Computed values

compound & system & theory & remark & energy relative to O on the surface [eV] \\
\hline
subsurface O interstitial at the Rh(211) stepped surface & weakest-bound O at 5.6 atoms/nm² (4/cell), most stable site at 2.15–4.3 Å depth, others still adsorbed & rev-vdW-DF2 & this method missed its lab check on pure metals & 2.81 \\